Calculated properties

[PBEsol] Zr2MnPt9 (space group P4/mmm, No. 123): total magnetic moment per atom = 0.4 μB per atom
[LDA] ScTiRu6B (space group P4/nmm) (remark: doubtful: it includes the strain energy of another functional's geometry): ΔE relative to the F-43m configuration = -16.72 meV per atom